Simulation summary

Si: the Si(001) surface with 1 B and 2 Ga added, structure 2fc0cb / PBEsol / energy from the start: 0.34 eV